Simulation summary

crystal & symmetry & theory & remark & result \\
\hline
copper(II) metavanadate & C2/c & r²SCAN & - & elastic modulus c$_{46}$ -10.2 GPa \\
ScCuBaSe$_{3}$ & Cmcm & HSE & - & computed E$_{g}$ (direct) 1.75 eV; computed band gap with SOC 1.41 eV \\
Pd$_{6}$ZrLa & P4/mmm & r²SCAN & metallic, and in good metals electrons carry most of the heat & Pugh ratio (K/G) 2.30; speed of sound (longitudinal) 4.67 km s⁻¹; shear-wave speed c$_{s}$ 2.45 km s⁻¹; average sound velocity 2.74 km s⁻¹; Θ$_{D}$ 316 K; minimum phonon thermal conductivity 0.80 W/mK \\
Ga$_{3}$InMg & P2$_{1}$/c & r²SCAN & - & mean Bader effective charge Q$_{B}$ of Mg 1.55 e; mean Bader effective charge Q$_{B}$ of In 0.14 e; mean Bader effective charge Q$_{B}$ of Ga -0.57 e \\
V$_{5}$Ti$_{3}$MgO$_{16}$ & P1 & r2SCAN+U & - & n(Ti 3d) per atom summed over filled states 1.9; mean energy of the filled titanium 3d states measured from the valence band edge -4.89 eV; n(V 3d) per atom summed over filled states 3.0; mean energy of the filled vanadium 3d states measured from the valence band edge -3.47 eV; n(O 2p) per atom summed over filled states 4.9; mean energy of the filled oxygen 2p states measured from the valence band edge -4.32 eV \\
Ga$_{2}$La$_{2}$Ca & P4/mbm & r²SCAN & - & n(Ga 4p) per atom summed over filled states 2.4; occupied Ga 4p band centre relative to E$_{F}$ -1.00 eV \\
ZnCu$_{6}$Ti & C2/m & r²SCAN & - & reflectance trough wavelength 700 nm; R at the reflectance dip 57 % \\
C28H24N2O2S & C2 & r²SCAN & - & band gap E$_{g}$ neglecting spin-orbit coupling (r2SCAN) 3.77 eV \\
Sn$_{2}$Au$_{5}$Sr$_{2}$ & C2/m & r²SCAN & - & L* value 80; CIELAB red-green coordinate a* 2; b* 3; CIELAB chroma 3 \\
Sr2CrNpO6 & P-1 & r2SCAN+U & - & mean Bader effective charge Q$_{B}$ of Sr 1.62 e; mean Bader effective charge Q$_{B}$ of Cr 1.89 e; mean Bader effective charge Q$_{B}$ of Np 2.61 e; mean Bader effective charge Q$_{B}$ of O -1.29 e \\
C$_{7}$H$_{8}$FNO$_{2}$S & P2$_{1}$/c & r2SCAN+rVV10 & - & formation enthalpy -0.3 eV atom⁻¹ \\
NiZr$_{6}$Si$_{2}$ & P-62m & r²SCAN & - & formation enthalpy -0.6 eV atom⁻¹ \\
Cu$_{4}$RbP$_{2}$ & R-3m & r²SCAN & - & formation enthalpy -0.2 eV atom⁻¹ \\
Fe$_{2}$ScB$_{2}$ & I4/mmm & r²SCAN & - & mean atomic volume 10 Å³ per atom \\
NbCaSi$_{2}$O$_{7}$ & C2 & r²SCAN & - & N$_{V}$ (300 K) 1.2e+21 cm⁻³ \\
Tm$_{4}$Si$_{2}$O$_{7}$S$_{3}$ & I4$_{1}$/amd & HSE & 4f levels left out & computed E$_{g}$ (direct) 3.65 eV \\